Calculated properties

## La8N4Te3Se3 (Pm)
GGA-PBEsol results
V/N: 26.0 Å³ per atom

## Cd2ZnS2Se (P3m1)
PET-OMAD-S (machine-learned potential) results
V/N: 23.9 Å³ per atom

## SnZnSSe (R3m)
LDA results
V/N: 23.0 Å³ per atom

## Ca2OsH6 (Fm-3m)
MACE-MPA-0 (machine-learned potential) results
V/N: 10.6 Å³ per atom